Formula & Theory & Remark & Result \\
\hline
AlGaN2(10-10) contacted by NiAs2 & r2SCAN with HSE06 band edges & this method failed its lab check & n-type barrier height 1.47 eV; p-type barrier height 2.71 eV \\
SiGe(100) contacted by Ti3Sb & r2SCAN with HSE06 band edges & this method failed its lab check & n-type barrier height 0.45 eV; p-type barrier height 0.58 eV \\
amorphous Si0.6P0.4O2.2 on 1L WS2 & r2SCAN with hybrid band edges & a learned potential made the glass; this method failed its lab check & CBO (Si0.6P0.4O2.2 relative to WS2) 2.671 eV; VBO (barrier for holes) 4.995 eV \\
amorphous Si0.7Al0.3O1.59N0.18 on 4H-SiC & r2SCAN with hybrid band edges & a learned potential made the glass; this method failed a lab check: barrier for electrons & CBO (Si0.7Al0.3O1.59N0.18 relative to 4H-SiC) 2.504 eV \\
tetragonal TiAlN2(001) [rock salt (100)] on a chalcopyrite CuBS2(101) substrate & r2SCAN+rVV10 with HSE06 band edges & this method failed a lab check: a barrier's change between two metals on one substrate & n-type barrier height 1.26 eV; p-type barrier height 1.48 eV \\
bcc Li(100) on a hexagonal KSnAs(10-10) substrate & r2SCAN+rVV10 with HSE06 band edges & this method failed a lab check: a barrier's change between two metals on one substrate & n-type barrier height 0.32 eV; p-type barrier height 0.54 eV \\
Si(111) contacted by RhSi, with S segregated at the interface & r2SCAN with HSE06 band edges & this method failed its lab check & n-type barrier height 0.29 eV; p-type barrier height 0.83 eV \\
orthorhombic YSi(001) on a cubic MgAl2O4(110) substrate & r2SCAN+rVV10 with HSE06 band edges & this method failed a lab check: a barrier's change between two metals on one substrate & n-type barrier height 2.37 eV; p-type barrier height 4.90 eV \\
P4/nmm Ta2Se(001) on Fm-3m HoN(100) & r2SCAN+rVV10 with HSE06 band edges & this method failed a lab check: a barrier's change between two metals on one substrate; 4f levels left out & n-type barrier height 0.43 eV; p-type barrier height 0.40 eV \\
CdSe(0001) contacted by C49-TiSi2 & r2SCAN with HSE06 band edges & this method failed a lab check: a barrier's change between two contacts on one III–V crystal; this method failed a lab check: a barrier's change between two nitrides or other such compounds on Si or Ge & n-type barrier height -0.09 eV; p-type barrier height 1.51 eV \\
4H-SiC(000-1) contacted by YCu2 & r2SCAN with HSE06 band edges & this method failed its lab check & n-type barrier height 2.02 eV; p-type barrier height 1.11 eV \\
Ti2Pd3 on AlN(10-10) & r2SCAN with HSE06 band edges & this method failed its lab check & n-type barrier height 2.54 eV; p-type barrier height 3.06 eV \\
cubic TiW(111) [bcc (111)] on a fluorite CaF2(111) substrate & r2SCAN+rVV10 with HSE06 band edges & this method failed a lab check: a barrier's change between two metals on one substrate & n-type barrier height 2.43 eV; p-type barrier height 7.07 eV \\
Nb3Sb on AlGaN2(0001) & r2SCAN with HSE06 band edges & this method failed its lab check & n-type barrier height 1.58 eV; p-type barrier height 2.60 eV \\
Sn(100) coating on SiO2(0001) (quartz structure) & r2SCAN+rVV10 with HSE06 band edges & - & n-type barrier height 2.01 eV \\
ScB2 on β-Ga2O3(001) & r2SCAN with HSE06 band edges & this method failed its lab check & n-type barrier height 0.04 eV; p-type barrier height 4.14 eV \\
AuCu3 on ZnSe(001) & r2SCAN with HSE06 band edges & this method failed its lab check & n-type barrier height 1.13 eV; p-type barrier height 1.16 eV \\
InP(100) contacted by RuO2 & r2SCAN with HSE06 band edges & this method failed a lab check: a barrier's change between two contacts on one III–V crystal; this method failed a lab check: a barrier's change between two nitrides or other such compounds on Si or Ge & n-type barrier height -0.05 eV; p-type barrier height 1.38 eV \\
cubic Nb3Sn(110) on a cubic InAs(110) substrate & r2SCAN+rVV10 with HSE06 band edges & this method failed a lab check: a barrier's change between two metals on one substrate & n-type barrier height -0.06 eV; p-type barrier height 0.35 eV \\
amorphous B2Ge2O7 on 4H-SiC & r2SCAN with hybrid band edges & a learned potential made the glass; this method failed a lab check: barrier for electrons & CBO (B2Ge2O7 relative to 4H-SiC) 1.655 eV \\
AlGaAs2(001) contacted by PtSn4 & r2SCAN with HSE06 band edges & this method failed its lab check & n-type barrier height 0.95 eV; p-type barrier height 0.79 eV \\
orthorhombic W2C(101) on a monoclinic Y2SiO5(10-1) substrate & r2SCAN+rVV10 with HSE06 band edges & this method failed a lab check: a barrier's change between two metals on one substrate & n-type barrier height 2.06 eV; p-type barrier height 4.50 eV \\
Si(111) contacted by IrGe & r2SCAN with HSE06 band edges & - & n-type barrier height 0.69 eV; p-type barrier height 0.43 eV \\
cubic RuAl(110) on a cubic MgAl2O4(110) substrate & r2SCAN+rVV10 with HSE06 band edges & this method failed a lab check: a barrier's change between two metals on one substrate & n-type barrier height 3.33 eV; p-type barrier height 3.94 eV \\